Compound & Symmetry & Case & Theory & Remark & Result \\
\hline
GaWO4F & P4/nmm & - & GGA-PBEsol & - & Debye temperature from elastic wave velocities 391.1 K \\
orthorhombic Ta1 W1 & #67 & - & r²SCAN & - & average volume per atom 16.8 Å^3/atom \\
rhombohedral Ba2 Br3 H3 O3 Sr1 & #146 & - & r²SCAN & - & calculated density 4.259 g cm⁻³; avg. NN distance r_NN 1.831 angstrom; a 7.574 angstrom; c-axis length 15.38 angstrom; mean Sr–neighbor distance (3 nearest neighbors) 2.462 angstrom; mean Ba–neighbor distance (3 nearest neighbors) 2.641 angstrom \\
LiZnPO4 & I-4 & -0.5% uniaxial strain along [100] & HSE & - & calculated smallest direct gap 7.160 eV \\
cubic As1 Ba1 Na1 & #216 & - & MGGAC & - & m_e* 0.26 m₀ \\
cubic Bi1 I1 K2 O6 & #225 & - & HSE & doubtful: two programs disagree under PBEsol & formation energy -1.08 eV/atom \\
tetragonal Hg2 Li1 Se4 Tl1 & #121 & - & optB88-vdW & - & bulk modulus B_0 35 GPa \\
tetragonal F5 Mo1 Na2 O1 & #107 & - & GGA-PBEsol & - & highest spin magnetic moment among all atomic sites 0.506 μB \\